Computed values

| crystal | symmetry | functional | remark | result |
|---|---|---|---|---|
| CdZn2SSe2 | I-4m2 | mBEEF | - | orientationally averaged effective hole mass (harmonic average) 0.348 m_e |
| Bi2 Ru3 Ti2 | #160 | optB88-vdW | - | orientationally averaged effective hole mass (harmonic average) 0.573 m_e |
| Al1 B2 N4 Sc1 | #6 | r²SCAN | - | orientationally averaged effective hole mass (harmonic average) 1.318 m_e |
| Na2YAgI6 | R3 | GGA-PBEsol | - | orientationally averaged effective hole mass (harmonic average) 0.783 m_e; polycrystalline shear modulus in the Voigt-Reuss-Hill approximation 4.17 GPa; aggregate Young's modulus Y (VRH) 11.13 GPa; C11 22.33 GPa; C12 11.90 GPa; C13 7.93 GPa |
| K2 N9 Na1 | #12 | rev-vdW-DF2 | - | orientationally averaged effective hole mass (harmonic average) 2.364 m_e |
| O3 Sb1 Sc1 | #12 | GGA-PBEsol | - | orientationally averaged effective hole mass (harmonic average) 1.427 m_e |
| Li1 Sc1 Se2 | #164 | GGA-PBEsol | - | orientationally averaged effective hole mass (harmonic average) 0.348 m_e; polycrystalline shear modulus in the Voigt-Reuss-Hill approximation 34.33 GPa; aggregate Young's modulus Y (VRH) 83.44 GPa; C11 111.7 GPa; C12 33.91 GPa |
| RbNaZnS2 | C2/c | GGA-PBEsol | - | orientationally averaged effective hole mass (harmonic average) 0.881 m_e |
| SnPt3O8 | C2/m | DFT-LDA | - | orientationally averaged effective hole mass (harmonic average) 1.461 m_e; enthalpy of mixing ΔH_mix from the Pnnm end members PtO2 and SnO2 22.53 meV/atom |
| Hf1 S1 Se3 Sn1 | #8 | r2SCAN+D3(BJ) | doubtful | orientationally averaged effective hole mass (harmonic average) 0.591 m_e |
| Ag2 Ca1 Cl6 Sn1 | #146 | vdW-DF3-opt2 | doubtful | orientationally averaged effective hole mass (harmonic average) 1.698 m_e |
| ZnAlBSe4 | I-4 | LDA+U | - | orientationally averaged effective hole mass (harmonic average) 0.850 m_e |
| Hg1 Mg2 S4 Zn1 | #156 | GGA-PBEsol | - | orientationally averaged effective hole mass (harmonic average) 0.419 m_e; polycrystalline shear modulus in the Voigt-Reuss-Hill approximation 19.41 GPa; aggregate Young's modulus Y (VRH) 52.71 GPa; C11 87.72 GPa; C12 49.94 GPa |
| Ga1 O4 V1 | #63 | GGA-PBEsol | - | orientationally averaged effective hole mass (harmonic average) 1.757 m_e; polycrystalline shear modulus in the Voigt-Reuss-Hill approximation 58.70 GPa; aggregate Young's modulus Y (VRH) 148.1 GPa; Poisson's ratio (Hill) 0.262; longitudinal sound velocity v_l (polycrystalline) 6.396 km/s |
| In2GaAlSb4 | P-4m2 | r²SCAN | - | orientationally averaged effective hole mass (harmonic average) 0.076 m_e |
| BeZnSnPbAs4 | I-4 | HSE | - | orientationally averaged effective hole mass (harmonic average) 0.092 m_e; enthalpy of mixing ΔH_mix from the I-4 end members BeZnSn2As4 and BeZnPb2As4 -2.673 meV/atom |
| Al2 Ca3 Se6 | #146 | BLYP | doubtful | orientationally averaged effective hole mass (harmonic average) 3.534 m_e |
| As1 Mg2 Na2 Sb1 | #99 | optPBE-vdW | - | orientationally averaged effective hole mass (harmonic average) 0.455 m_e; polycrystalline shear modulus in the Voigt-Reuss-Hill approximation 18.40 GPa; aggregate Young's modulus Y (VRH) 46.01 GPa; C11 69.59 GPa; C12 6.09 GPa |
| Hg1 Mg2 Se1 Te2 | #8 | HSE12s | doubtful | orientationally averaged effective hole mass (harmonic average) 0.589 m_e |
| Ca3ZnN2O | P4/mmm | vdW-DF3-opt1 | - | orientationally averaged effective hole mass (harmonic average) 0.658 m_e |
| Pb6MgSe7 | I4/mmm | r²SCAN | - | orientationally averaged effective hole mass (harmonic average) 0.250 m_e |
| I1 Na1 Pb1 Se1 | #160 | rMS-RPBEl | - | orientationally averaged effective hole mass (harmonic average) 0.974 m_e |
| BaMgSe2 | R3m | r²SCAN | - | orientationally averaged effective hole mass (harmonic average) 0.393 m_e |
| ScYSe3 | P21/m | TASK | - | orientationally averaged effective hole mass (harmonic average) 0.698 m_e |